DFT results

PdPtCuSn (F-43m) was studied in r2SCAN, where its mean atomic volume equals 16 Å3/atom.
Within r2SCAN, Sc5Ru2 (C2/c) is found to have a V_zz at the Ru nucleus of 6.37 ×10²¹ V/m², a Ru quadrupolar asymmetry parameter η_Q of 0.25, an absolute value of the nuclear quadrupole coupling constant of ruthenium of 70.8 MHz and a highest Ru NQR frequency of 21.0 MHz.